## dissociation of adsorbed NH3 to adsorbed NH2 and H on Rh(211) with 1.7 preadsorbed acetylacetonate ligands per nm², 1.78 nm² cell, acac: acetylacetonate
optB88-vdW//rev-vdW-DF2 results
remark: the same calculation in rev-vdW-DF2 missed its lab check on clean surfaces' barriers; any barrier to entering the layer is left out
energy of the transition state relative to the gas-phase reactant: -0.22 eV

## reaction MoCp2Cl2* → MoCpCl2* + (Cp)* on Mo(110) precovered with 3.4 C2H5 per nm², cell cross-section 1.75 nm^2
r2SCAN+rVV10//rev-vdW-DF2 results
remark: the same calculation in rev-vdW-DF2 missed its lab check on clean surfaces' barriers; any barrier to entering the layer is left out; only an estimate, as no saddle converged
energy of the transition state relative to the gas-phase reactant: -2.07 eV

## the reaction Ru(cymene)(tmm)* → Ru(tmm)* + cymene* on Ru(0001) precovered with 7.5 NH per nm², 1.59 nm² cell, cymene: p-cymene, tmm: trimethylenemethane
RPBE//rev-vdW-DF2 results
remark: the layer has a lower arrangement that the search missed; the path may rise further; only an estimate, as no saddle converged
energy of the transition state relative to the gas-phase reactant: 1.11 eV

## HCOOH(a) → COOH(a) + H(a) on Ir(211) precovered with 1.6 hexafluoroacetylacetonato ligands/nm², 1.82 nm² cell, hfac: hexafluoroacetylacetonate
optB88-vdW//rev-vdW-DF2 results
remark: the same calculation in rev-vdW-DF2 missed its lab check on clean surfaces' barriers; the barrier may be too high, as the path starts above the reactants' lowest state; the path may rise further; any barrier to entering the layer is left out; only an estimate, as no saddle converged
energy of the transition state relative to the gas-phase reactant: -0.92 eV